We ran ωB97M-V/SMD//B3LYP-D4 on Si–Ge bond cleavage in SiH2(GeH3)-GeH3 (a cluster model of SiGe) by aqueous F⁻ in the presence of NH4⁺ (3 more waters included explicitly, 1 mol dm⁻³ etchant with its components already associated, proceeds associatively) (remark: this method missed its lab check; no saddle was found, so a constrained structure stands in for it) and found that its Gibbs energy of the third activated complex (Si-O bond forming) minus the summed Gibbs energies of the individual reactants at 25 °C is 70.9 kJ/mol.
When Mg_{Ga}–Li_{i} in GaAs (gallium arsenide) (charge 0, C2v symmetry, local vibrational mode: the 2nd highest of 6) is calculated with DFT (r2SCAN), the proportion of the vibrational mode's kinetic energy localised on the lithium of the defect is 0.84, the mode kinetic energy fraction on As at 2.49 Å from the defect's Li is 0.05, the proportion of the vibrational mode's kinetic energy localised on the magnesium of the defect is 0.03, the mode kinetic energy fraction on As at 2.48 Å from the defect's Li is 0.03 and the angle between ⟨110⟩ and the displacement of the defect Li atom is 15 deg.
We ran r²SCAN+rVV10 on r²SCAN geometries on cleavage through a sheet of Sb on N sites in the (10-10) plane of AlN (space group P63mc) (wurtzite structure, 1.62 Sb per nm² or 1 per 4 primitive cells of the plane, neutral cell, cut between atomic planes 1.79 Å apart, with Al and N outermost on both sides) (remark: not checked against measurements) and found that its change in rigid work of separation per Sb atom relative to the pure crystal is -3.64 eV, its peak cohesive stress in unrelaxed cleavage, approximated by the stress at r2SCAN's peak-stress opening is 40.1 GPa and its relative change in maximum cleavage stress with respect to the pristine crystal, estimated at the separation where the r²SCAN traction peaks is -11.6 %.
We ran DFT (PBEsol) on interstitial C at the coincidence interface of Si-terminated CoSi2(111) with N-terminated wurtzite AlN(000-1) (1.10 nm² of interface per solute atom, surface cell ratio 9:13, relative rotation 13.9°, residual AlN strain 0.7% / 0.7%) (remark: not checked against measurements; an idealized interface, with no sites tried inside the AlN; it's nearly two separate defects in one place) and found that its segregation energy from its most stable form, which pushes one Co off its site into an interstice, in bulk CoSi2 (negative if bound) (most stable site) is -1.60 eV.
When Al_{Ga}–Sn_{Ga} in monoclinic gallium oxide (+1 charge state, on the gallium site with 6 oxygen neighbors between 1.94 and 2.07 Å) is calculated with DFT (r2SCAN), the QTAIM charge of a single O atom 1.2 Å away from the defect centre is -1.38 e, the QTAIM charge of a single O atom 1.4 Å away from the defect centre is -1.37 e, the mean Bader charge per atom for 2 O atoms lying 2.4 Å from the defect center is -1.39 e, the QTAIM charge of a single O atom 2.5 Å away from the defect centre is -1.30 e, the QTAIM charge of a single O atom 2.6 Å away from the defect centre is -1.31 e and the QTAIM charge of a single Ga atom 2.7 Å away from the defect centre is 1.99 e.
When a C atom (in C5H12AlO; bonded to H, O and 2 C) of reacted AlMe2(OiPr) (split into C5H12AlO (on Ta) and H (on Ta)) on bare Ta(110) (coverage 0.81 per nm²) is calculated with r²SCAN+rVV10 (remark: other products may be lower), the C–H bond length is 1.09 angstrom, the C–O bond length is 1.48 angstrom, the shortest C–C bond is 1.50 angstrom, the max. C-C bond distance is 1.51 angstrom and the z − z(top heavy atom of the adsorbate-free surface) is 3.1 angstrom.
When the C-N pair (interstitial C and interstitial N) in Ru (space group P63/mmc) (96-site supercell, 4.29 Å apart, sharing no host neighbours, C beside 6 Ru, N beside 6 Ru) is calculated with DFT (r2SCAN), the V_rel(pair) − ΣV_rel(isolated defects) is 0.2 Å³, the greatest distance moved by a host atom is 0.13 angstrom, the net Bader charge of carbon is -0.84 e, the minimum C-Ru distance is 2.00 angstrom, the net Bader charge of nitrogen is -1.09 e and the minimum N-Ru distance is 2.01 angstrom.
We ran r²SCAN+rVV10 on the band of the Ru-O stretch of O bonded to Ru (one mode per cell) at the reacting site after the step RuO4 → RuO3* + O* on clean Pt(111) surface (computational cell 1.1 nm² in area) (remark: the product may have lower forms) and found that its mean bond distance of the stretching bonds is 1.672 angstrom and its axial component of the bond's Cartesian interatomic force constant is 43.2 eV/Å².
We ran LAK on r²SCAN geometries on an O atom (neighbours Zn at 2.04 Å (which has 4 O), In at 2.07 Å (5 O), In at 2.16 Å (6 O), In at 2.52 Å (6 O); 2.38 Å from the defect) at an O vacancy (charge +2; the missing O was bonded to 4 In; nearest metals In at 2.4 Å, In at 2.4 Å, In at 2.5 Å, In at 2.6 Å and Zn at 3.7 Å) in amorphous ternary oxide containing indium and zinc in a mole ratio of 5 to 1 (remark: such values missed their lab check; a learned potential made the glass; the sign means little, as η is near 1) and found that its NQCC C_Q for ¹⁷O is -2.77 MHz and its η (EFG) is 0.91.
We ran DFT (r2SCAN) on Ca_{Hf}–Cu_{i} in monoclinic hafnium oxide (space group No. 14) (charge state -3) (remark: such values missed their lab check) and found that its initial-state chemical shift of the oxygen 1s binding energy for one atom 1.7 Å from the centre of the defect, referenced to the perfect lattice is -0.57 eV, its initial-state chemical shift of the oxygen 1s binding energy for one atom 1.8 Å from the centre of the defect, referenced to the perfect lattice is -0.96 eV, its initial-state chemical shift of the oxygen 1s binding energy for one atom 2.5 Å from the centre of the defect, referenced to the perfect lattice is -0.97 eV, its initial-state chemical shift of the oxygen 1s binding energy for one atom 2.7 Å from the centre of the defect, referenced to the perfect lattice is -0.91 eV, its initial-state chemical shift of the oxygen 1s binding energy for one atom 2.9 Å from the centre of the defect, referenced to the perfect lattice is -0.85 eV and its initial-state chemical shift of the oxygen 1s binding energy for one atom 3.0 Å from the centre of the defect, referenced to the perfect lattice is -0.43 eV.
When an O atom (bonded to 2 In and 2 Zn; 2.53 Å from the defect) at an O vacancy with one H 2.4 Å away (charge -1; as H on metal; the missing O was bonded to 2 In and 2 Zn; the metals nearest to the vacant site are In at 1.8 Å, Zn at 2.2 Å, In at 2.4 Å, Zn at 2.4 Å and Zn at 3.5 Å) in amorphous ternary oxide containing indium and zinc in a mole ratio of 1 to 2 is calculated with LAK on r²SCAN geometries (remark: such values missed their lab check; a learned potential made the glass; it may ionize in a larger cell; metals trap two of the electrons, and in HSE06 such forms are almost never as stable as charge +1), the NQCC C_Q for ¹⁷O is 2.63 MHz.
When SnO2 (P42/mnm) with S on 1.04% of the O sites (5.7×10²⁰ cm⁻³) (periodic array of neutral dopants, at the undoped r2SCAN lattice, site symmetry m, no spin-orbit coupling) is calculated with TASK on r²SCAN geometries (remark: not checked against measurements; another form is close in energy, and other methods may prefer it), the ΔEV on doping (host-core aligned) is -0.049 eV, the unfolded weight at the valence band edge Ev is 86 %, the S character at the top of the valence band is 2.5 %, the CBM energy of the doped crystal relative to the pristine CBM, after alignment at the host cores is 0.049 eV, the retained spectral weight at the conduction band minimum (CBM) is 99 % and the projection of the CBM state onto S is 0.7 %.
We ran CCSD(T)//ωB97X-D3(BJ) on the gas-phase dissociative ionization e⁻ + InCl2(NMe2) → InCl2 + NMe2⁺ (rearranged) + 2 e⁻ (remark: not checked against measurements) and found that its 0 K thermochemical threshold energy is 8.22 eV.
When SiMe3(NMe2) adsorbed on bare amorphous Al2O3 (0.90 intact molecules per nm²) is calculated with r²SCAN+rVV10 (remark: one small patch, and a learned potential made the glass; at best metastable, as a reacted form is lower in r2SCAN+rVV10), the adsorbate charge state from Bader charge analysis (net charge, electron gain negative) is 0.01 e and the adsorption-induced change in vacuum level, ΔE_vac is -1.37 eV.
When an O atom (neighbours Ga at 1.84 Å (which has 4 O), Ga at 1.86 Å (4 O), Zn at 2.01 Å (4 O); 2.18 Å from the defect) at an O vacancy (charge +2; the missing O was bonded to 2 Ga and 1 Zn; nearest metals Ga at 2.0 Å, Ga at 2.3 Å, Ga at 2.6 Å, Zn at 2.7 Å and In at 3.4 Å) in amorphous In-Ga-Zn oxide (In:Ga:Zn = 1:4:1) is calculated with DFT (r2SCAN) (remark: not checked against measurements; a learned potential made the glass; includes a lasting rearrangement of the glass; without the cell's charged background, about 0.2 eV higher per unit of positive charge; with the core hole its sign may differ), the O 1s XPS binding energy shift (initial-state approximation) referenced to the mean of all O sites in the defect-free film is 0.47 eV and the initial-state O 1s core-level binding energy shift relative to the same atom in the defect-free structure is 0.58 eV.
When an O atom (bonded to 4 In; 3.06 Å from the defect) at an O vacancy holding one H (charge -1; as H on metal; the missing O was bonded to 4 In; nearest metals In at 1.6 Å, In at 2.0 Å, In at 2.3 Å, In at 2.7 Å and In at 3.8 Å) in In-Ga-Zn oxide (amorphous, 4:1:1 metal atomic ratio) is calculated with LAK on r²SCAN geometries (remark: such values missed their lab check; a learned potential made the glass; it may ionize in a larger cell; metals trap two of the electrons, and in HSE06 such forms are almost never as stable as charge +1), the NQCC C_Q for ¹⁷O is 1.95 MHz.
When an O atom (neighbours Ga at 1.84 Å (which has 4 O), Zn at 1.91 Å (4 O), In at 2.13 Å (5 O), In at 2.51 Å (6 O); 2.54 Å from the defect) at an O vacancy with one H 2.5 Å away (charge -1; as H on metal; the missing O was bonded to 2 In and 1 Ga; the metals nearest to the vacant site are In at 1.4 Å, Ga at 1.6 Å, In at 2.2 Å, In at 3.2 Å and In at 3.5 Å) in In-Ga-Zn oxide (amorphous, 10:1:1 metal atomic ratio) is calculated with r²SCAN ΔSCF (remark: not checked against measurements; a learned potential made the glass; metals trap two of the electrons, and in HSE06 such forms are almost never as stable as charge +1; without the cell's charged background, about 0.2 eV higher per unit of positive charge), the O 1s chemical shift in binding energy, referenced to the average of all O sites in the defect-free film is 0.21 eV.
When the Mn_Mo substitutional defect at the (114) symmetric [1-10]-tilt grain boundary in C11b MoSi2 (1 solute atom per 0.81 nm²) is calculated with RPBE (remark: not checked against measurements; the fracture surfaces are metastable), the Rice-Wang change in cleavage work per impurity atom (negative when embrittling), impurity at its minimum-energy site on either cleaved surface is -0.74 eV.
We ran DD-RSH-CAM on the Pb_{La} defect in cubic lanthanum oxide (Wyckoff 8a site, 6-fold coordinated by O, mean neighbour distance 2.45 Å) and found that its d_min(Pb–O), q = -3 is 2.53 angstrom and its distance of the Pb atom from the lattice site, charge -3 is 0.76 angstrom.
When the Mn_{Hf} defect in HfZrO4 (HZO) (space group No. 7) (polar orthorhombic phase, Hf and Zr in alternate (001) planes, charge -1, spin 2, about C1 symmetry, nucleus: O with 1 Mn at 1.93 Å, 1 Hf at 2.14 Å and 1 Zr at 2.19 Å, 1.93 Å from the atom with the most spin) is calculated with hybrid DFT (HSE06), the p-orbital spin population in the atom's PAW sphere is -0.016 electrons.
When rock salt AlN with Sr on 8.33% of the cation sites and Si on 8.33% of the cation sites (stress-free, one quasi-random Al40Sr4Si4N48 cell) is calculated with r²SCAN+rVV10 (remark: this method missed its lab check), the energy relative to the wurtzite-type (B4) structure is 455.5 meV per formula unit.
When an unsupported Ø 0.58 nm nanowire with [0001] axial orientation, made of Ti (titanium) (space group No. 194) (7 atoms per period) is calculated with DFT (r2SCAN), the broken-bond fraction of the ideal bulk-truncated structure (bulk bonds ≤ 3.45 Å) is 48 % and the undercoordinated atom fraction (as cut, before relaxation) is 100 %.
We ran DFT (r2SCAN) on an O atom (bonded to 4 In; 2.63 Å from the defect) at an O vacancy holding two H (charge +2; as one H on metal and a hydroxyl; the missing O was bonded to 2 In and 1 Ga; nearest metals Ga at 1.7 Å, In at 2.3 Å, In at 2.9 Å, In at 3.3 Å and Zn at 3.4 Å) in In-Ga-Zn oxide (amorphous, 3:1:1 metal atomic ratio) (remark: not checked against measurements; a learned potential made the glass; includes a lasting rearrangement of the glass; without the cell's charged background, about 0.2 eV higher per unit of positive charge; with the core hole its sign may differ) and found that its O 1s XPS binding energy shift (initial-state approximation) referenced to the mean of all O sites in the defect-free film is 0.94 eV and its initial-state O 1s core-level binding energy shift relative to the same atom in the defect-free structure is 0.24 eV.
When the band of the O-H stretch of weakly hydrogen-bonded OH bonded to Si (the higher in wavenumber of 2 such; one mode per cell) at the reacting site before the step O-HfI3* + NH3 → O-HfI2(NH2)* + HI (earlier: HfI4 binds at O-H and loses I as HI) on low-cristobalite SiO2(101) (single-silanol coverage: 4.9 nm⁻²) (computational cell 1.6 nm² in area) is calculated with r²SCAN+rVV10 (remark: not checked against measurements), the IR intensity per cell with the field normal to the surface is 2.4 km/mol.
We ran rev-vdW-DF2//r²SCAN+rVV10 on the removal of one surface atom as WO2F2(g) on W(110), with half a layer of O in threefold hollows (2×1), after adsorbing 14.2 F per nm² (1.13 nm² cell) (remark: not checked against measurements; a rebuilt layer, which a real surface needn't reach; an upper bound) and found that its lowest removal energy found among the sites, with any ligands supplied by the surface is 1.83 eV.
When vacancy-compensated Er-doped Pca2₁ ZrO2, Er on 6.25% of cation sites and vacancies on 1.56% of O sites ((111) film, +2% biaxial strain, Zr30Er2O63 SQS cell, homogeneous polarization switching via Pbcm with O crossing the cation planes) is calculated with r²SCAN+rVV10 (remark: this method missed its lab check; real films switch at far lower fields), the intrinsic switching field from the maximum slope of the energy path, forward is 16.5 MV/cm and the Ec,int from the path's maximum slope, backward direction is 15.4 MV/cm.
When H interstitial near the interface between HfO2 and In-terminated InAs(001) (0.8 Å into the amorphous HfO2 from interface 1, the upper cation-terminated (001) face of InAs against HfO2, bonded to 1 O at charge +1, bonded to 1 Hf + 1 In at charge -1) is calculated with TASK (remark: one site in one model; one charge is only metastable; the same calculation in HSE06 missed its lab check), the thermodynamic charge-state transition energy (+1/-1) from the valence band top of InAs is 1.28 eV.
When thermal ALD of Ir on Ir(100) from Ir(CH2CHCH2)3, then H2 (doses: 10 Pa for 2 s then 100 Pa for 10 s, with 5 s purges) is calculated with a mean-field microkinetic model on RPBE//rev-vdW-DF2 (worse than guessing on published processes) (remark: this model missed its lab check; the model has no sink for the precursor's carbon, so any that stays limits growth; no growth of Ir; that may be false, as this functional puts deposition too far uphill), the net GPC (Ir, 100 °C) is 0.00 atoms/nm², the net GPC (Ir, 200 °C) is 0.00 atoms/nm², the net GPC (Ir, 300 °C) is 0.00 atoms/nm² and the net GPC (Ir, 400 °C) is 0.00 atoms/nm².
When a silicon vacancy close to the Si(001)/HfO2 interface (1.6 Å into the Si from interface 2, the lower (001) face of Si against HfO2, at a site bonded to 4 Si) is calculated with TASK (remark: one site in one model; a nearby site is lower; a lower state of another sort isn't counted; the defect moves or rebonds away from this site; includes a wider rearrangement of the stack; not converged with the cell's size; the same calculation in HSE06 missed its lab check), the effective correlation energy U for defect charge q = +1 is 0.83 eV.
When the gas-phase oxidative addition TaHCp2 + H2O → TaH2Cp2(OH) is calculated with ωB97X-D3(BJ), the entropy change from separated reactants to the transition state on the singlet potential energy surface at 298 K and 1 bar is -164.3 J/(mol K) and the change in zero-point energy on going from the free reactants to the singlet transition state is 1.7 kJ/mol.
When a surface Rh atom (bonded to 9 Rh, and to Pt of the adsorbate; level with the adsorbate-free surface's top heavy atom; one of 2 alike) beside intact adsorbed Pt(MeCp)Me3 on bare Rh(111) (coverage 1.01 per nm²) is calculated with r²SCAN ΔSCF on r²SCAN+rVV10 geometries (remark: its lab check passed, but had no case like this; partly dissociated, with a bond stretched by over 18%), the Rh 3d5/2 core-level binding energy (CLBE, Fermi-level reference, aligned to one measured peak) is 306.73 eV, the ΔBE(Rh 3d5/2) vs. the substrate peak is -0.49 eV, the initial-state contribution to the substrate-referenced rhodium 3d5/2 binding-energy shift is -0.56 eV and the relaxation contribution to the Rh 3d5/2 chemical shift with respect to the substrate peak is 0.07 eV.
We ran harmonic transition-state theory on RPBE//rev-vdW-DF2 on the reaction SiI2N(CH3)2* → SiIN(CH3)2* + I* on Sc/Si-terminated ScSi(010) (axes c < a < b) (remark: the saddle is mainly another motion than the bond's breaking; a reactant or product has no intact minimum) and found that its log10 kf(200 °C) in s⁻¹ is 11.5, its log10 kf(300 °C) in s⁻¹ is 11.6 and its log10 kf(400 °C) in s⁻¹ is 11.7.